Calculated properties

Formula; Symmetry; Functional; Remark; Result
RbTaSI4; C2; optB88-vdW; doubtful; hole mass (harmonic mean over directions) 1.194 m_e
Sc₄IrPd₃; P4/mmm, tetragonal; r2SCAN+SOC; doubtful; density of states within about 0.2 eV of the Fermi level 0.504 states/eV per atom